* regular Si atom (as a self-trapping site) near the interface of SiO2 on Si3N4, 5.4 Å into the amorphous Si3N4 from interface 1, at a site bonded to 4 N: HSE06 (remark: one site in one model; shallow levels aren't counted; the carrier is trapped on other atoms nearby) stable charge with the Fermi level at the VBM of amorphous Si3N4 0.00 e, stable charge with the Fermi level at the CBM of amorphous Si3N4 -2 e